stannite-type Cu2MnSnS4, +0.5% uniaxial strain along [001] by MACE-MPA-0 (machine-learned potential) → V/N 20.6 Å^3/atom
ZrNiZnSi2 (I-4m2) by SevenNet-0 (machine-learned potential) → bulk modulus 165 GPa
brookite TiO2, +5.4% shear strain between [001] and [100] by optPBE-vdW → CBM effective mass 1.38 mₑ [measured: unstrained TiO2 (anatase, I41/amd): electron mass = 1 m_e (single crystal)]
TiPt2Al5 (P2/m) by r2SCAN+rVV10 → average DOS within approximately ±0.2 eV of the Fermi level 0.482 states/eV per atom
Ti4GaC2O (P-6m2) by HISS → calculated VBM–CBM gap 0.00 eV
Ta5Al (C2/m) by r²SCAN → crystal density 14.52 g/cm^3, mean distance to the closest neighbouring atom 2.842 Å, unit cell dimension a 10.35 Å, b 3.480 Å, c lattice constant 6.188 Å, β (conventional cell) 107.1 deg
LiBaCoH6 (F-43m) by MACE-MPA-0 (machine-learned potential) → formation energy from the elements -0.39 eV atom⁻¹
Sb2Se3 (P-3m1) by r2SCAN+D3(BJ) → Hill-averaged shear modulus G_H 17.19 GPa, Young's modulus (Voigt–Reuss–Hill average) 44.23 GPa, stiffness matrix element C11 84.12 GPa, stiffness matrix element C12 28.07 GPa, stiffness matrix element C13 17.24 GPa
Y2Si2O7 (Fd-3m) by r²SCAN → formation energy from the elements -3.41 eV atom⁻¹
Hf3TiC2S2 (P-3m1), P-3m1 order with 20% unlike pairs by PBEsol → V/N 14.0 Å^3/atom
Cs2CaMn2Te4 (C2/m), +2.4% biaxial strain in the (010) plane by PBEsol (remark: doubtful) → hole conductivity effective mass (directional harmonic mean) 0.528 mₑ
TaNi7 (Fm-3m) by MACE-MPA-0 (machine-learned potential) → formation energy from the elements -0.12 eV atom⁻¹